DFT results

Crystal  Case  Theory  Remark  Result
bare (0001) face of ruthenium  RuO4 adsorbed on a full inhibitor layer of iodoethane (bound by EtI → C2H4* + I* + ½ H2; 2.5 per nm²), less one molecule per cell,, 1.57 nm² periodic slab model  r2SCAN+rVV10  -  nearest-neighbour distance from the molecule's O to surface Ru 1.94 Å; precursor Ru height relative to the top of the undisturbed layer (highest heavy atom) 0.5 Å; total Bader charge of the adsorbed molecule -1.44 e
gas-phase dissociation Mn(MeCp)(CO)2 → Mn(MeCp)(CO) + CO  -  r2SCAN-D4//ωB97X-D3(BJ)  not checked against measurements; a ground state's spin is unsure  BDE at 0 K 1.73 eV